CaGeSiO5(011) surface (space group No. 15), outermost layer O, subsurface 2 O and CaO, from the bulk band edges | r²SCAN | IP: 7.30 eV
chalcostibite copper antimony disulphide (space group No. 62), V_S, growth environment most conducive to this defect, lattice site 4c (0.12, 0.25, 0.32) | r²SCAN+rVV10 with HSE06 band edges (remark: further charges may be stable) | formation energy E_f of the defect with charge +2 for a Fermi level at the top of the valence band: 0.62 eV | formation energy E_f of the defect with charge 0 for a Fermi level at the top of the valence band: 1.72 eV
Fe7SnN2(101) surface (space group No. 123), outermost layer Fe (out of Fe2N), subsurface 2 Fe | r²SCAN | work function φ: 4.03 eV
monoclinic zirconium(IV) oxide, Ga_Zr–Hf_Zr center | r²SCAN (remark: the host may rearrange around Ga_Zr–Hf_Zr(+1)) | (+1/0) defect level above the top of the valence band: -0.06 eV